Calculated properties

Q: What does r2SCAN+rVV10 give for a surface N atom (bonded to 3 Al, and to Si of the adsorbate; 0.2 Å above the adsorbate-free surface's top heavy atom) beside reacted SiH2I2 (split into H2ISi (on Al and N) and I (on Al)) on pristine AlN(10-10) (adsorbed at a surface density of 1.08 × 10¹⁴ per cm²) (remark: other products may be lower)?
A: The shortest bond length N-Al is 1.96 Å, the longest bond length N-Al is 1.97 Å and the bond length N-Si (to the adsorbate) is 1.74 Å.